DFT results

We ran HSE06//r2SCAN+rVV10 on a single magnesium adatom supported on monolayer HfS2 in the 1T phase (remark: the same calculation in r2SCAN+rVV10 missed its lab check on barriers; the program warned about an electronic state; may depend on the cell and k-mesh) and found that its hopping diffusion barrier in the easiest direction is 0.316 eV.
When a single Co adatom on Ta(110) with Si in a quarter of its top layer is calculated with PBEsol (remark: not checked against measurements; the adatom is metastable, as it's lower once it enters or rearranges the surface; probably depends on the cell's size; the added element's arrangement is assumed), the hopping diffusion barrier in the easiest direction is 1.272 eV and the barrier for exchange with a surface atom is 0.501 eV.
We ran r2SCAN+rVV10 on a lone Al adatom on W-terminated WC(0001) with nothing else adsorbed (remark: this method missed its lab check on barriers) and found that its hopping diffusion barrier in the easiest direction is 0.083 eV.
We ran rev-vdW-DF2 on a single Na adatom on bare NiSi(010), in the setting Pnma, whose b is the shortest axis (remark: the same calculation in r2SCAN+rVV10 missed its lab check on barriers; the thin slab distorts; the surface is metastable, as it has a lower form) and found that its hopping diffusion barrier in the easiest direction is 0.190 eV.
When Mn/Au(111) (single adatom, 1.5% biaxial tensile strain) is calculated with PBEsol (remark: not checked against measurements), the hopping diffusion barrier in the easiest direction is 0.071 eV and the barrier for exchange with a surface atom is 0.598 eV.
We ran rev-vdW-DF2 on a lone V ad-atom directly on GaN(10-10), with no layer in between (remark: the same calculation in r2SCAN+rVV10 missed its lab check on barriers; the adatom is metastable, as it's lower once it enters or rearranges the surface; assumes that the spin changes freely along the path; functionals disagree on its spin) and found that its hopping diffusion barrier in the easiest direction is 0.809 eV and its hopping diffusion barrier in the second easiest direction is 2.488 eV.
When a lone Ga ad-atom directly on InAs(110), with no layer in between is calculated with PBEsol (remark: the same calculation in r2SCAN+rVV10 missed its lab check on barriers), the hopping diffusion barrier in the easiest direction is 0.375 eV and the hopping diffusion barrier in the second easiest direction is 0.636 eV.
When a single S adatom on Re(0001) is calculated with PBEsol (remark: the same calculation in r2SCAN+rVV10 missed its lab check on barriers), the hopping diffusion barrier in the easiest direction is 0.540 eV.
When a single N adatom on Ir(110) is calculated with RPBE (remark: the same calculation in r2SCAN+rVV10 missed its lab check on barriers), the hopping diffusion barrier in the easiest direction is 0.962 eV and the hopping diffusion barrier in the second easiest direction is 1.334 eV.
We ran r2SCAN+rVV10 on a single O adatom on monolayer 1T-PtSe2 (remark: this method missed its lab check on barriers) and found that its hopping diffusion barrier in the easiest direction is 1.283 eV.
We ran PBEsol on one adsorbed Ni atom on a (0001)-oriented Ru substrate compressed by 3% along both in-plane directions (remark: not checked against measurements) and found that its hopping diffusion barrier in the easiest direction is 0.206 eV.
We ran PBEsol on a single nitrogen atom on the (100) face of tungsten (remark: the same calculation in r2SCAN+rVV10 missed its lab check on barriers; probably depends on the cell's size) and found that its hopping diffusion barrier in the easiest direction is 0.872 eV.
We ran r2SCAN+rVV10 on a lone F ad-atom directly on MgO(100), with no layer in between (remark: this method missed its lab check on barriers) and found that its hopping diffusion barrier in the easiest direction is 0.018 eV.
We ran r2SCAN+rVV10 on one adsorbed Mn atom on a (111)-oriented Rh substrate compressed by 1.5% along both in-plane directions (remark: not checked against measurements; the slab's magnetism may be an artefact) and found that its hopping diffusion barrier in the easiest direction is 0.105 eV.
When a lone Mn ad-atom directly on ZrN(100), with no layer in between is calculated with r2SCAN+rVV10 (remark: this method missed its lab check on barriers; the program warned about an electronic state), the hopping diffusion barrier in the easiest direction is 0.621 eV.
When a single Si adatom on 4H-SiC(0001), with one H on each top Si atom is calculated with rev-vdW-DF2 (remark: the same calculation in r2SCAN+rVV10 missed its lab check on barriers; the adatom is metastable, as it's lower once it enters or rearranges the surface; it has partly or wholly broken a bond of the surface), the hopping diffusion barrier in the easiest direction is 1.198 eV.
When one Fe adatom on a single-layer h-BN sheet is calculated with HSE06//r2SCAN+rVV10 (remark: the same calculation in r2SCAN+rVV10 missed its lab check on barriers; it may desorb before it hops), the hopping diffusion barrier in the easiest direction is 0.116 eV.
We ran PBEsol on a single adatom of Cl on a one-layer-thick WS2 sheet (remark: the same calculation in r2SCAN+rVV10 missed its lab check on barriers) and found that its hopping diffusion barrier in the easiest direction is 0.196 eV.
We ran PBEsol on one Sb atom adsorbed on Si(111) with each topmost Si atom capped by a single F (remark: the same calculation in r2SCAN+rVV10 missed its lab check on barriers; the adatom is metastable, as it's lower once it enters or rearranges the surface; an idealized termination) and found that its hopping diffusion barrier in the easiest direction is 0.007 eV.
When a single rhodium adatom supported on monolayer PtS2 in the 1T phase is calculated with PBEsol (remark: the same calculation in r2SCAN+rVV10 missed its lab check on barriers), the hopping diffusion barrier in the easiest direction is 0.352 eV.
We ran PBEsol on a single boron atom on the (0001) face of osmium (remark: the same calculation in r2SCAN+rVV10 missed its lab check on barriers) and found that its hopping diffusion barrier in the easiest direction is 0.620 eV.
When a single tantalum atom on the (0001) face of zinc is calculated with r2SCAN+rVV10 (remark: this method missed its lab check on barriers), the hopping diffusion barrier in the easiest direction is 0.945 eV.
We ran PBEsol on a single B adatom on monolayer WSe2 (remark: the same calculation in r2SCAN+rVV10 missed its lab check on barriers; the adatom is metastable, as it's lower once it enters or rearranges the surface; it may sink or react before it hops) and found that its hopping diffusion barrier in the easiest direction is 0.504 eV.
When a lone F ad-atom directly on GaAs(110), with no layer in between is calculated with rev-vdW-DF2 (remark: the same calculation in r2SCAN+rVV10 missed its lab check on barriers), the hopping diffusion barrier in the easiest direction is 0.663 eV and the hopping diffusion barrier in the second easiest direction is 1.363 eV.